Computed values

formula & space group & functional & remark & result \\
\hline
Co2CuGe3 & P2_1/c, #14 & DFT-r2SCAN & the magnetic order is undecided & maximum on-site magnetic moment 0.24 μ_B; magnetisation μ_0M 0.00 T; absolute spin polarisation at the Fermi level 0.00 %; magnetic energy difference ΔE = E_other − E_FM (lowest-energy other order) -1 meV per magnetic atom \\
Bi2O6Pt & P321, #150 & r²SCAN+rVV10 & - & enthalpy of formation -1.03 eV atom⁻¹ \\
F4FeLi2 & P4/mmm, #123 & r²SCANh & - & theoretical minimum direct band gap 3.17 eV; crystal density 2.07 g/cc; formation energy with respect to competing phases 167 meV/atom \\
Cu2O2Zn & P-3m1, #164 & DFT-r2SCAN & - & crystal density 7.33 g/cc; formation energy with respect to competing phases 261 meV/atom; cohesive energy 3.69 eV atom⁻¹; electronic DOS g(E_F) 0.59 per eV per atom \\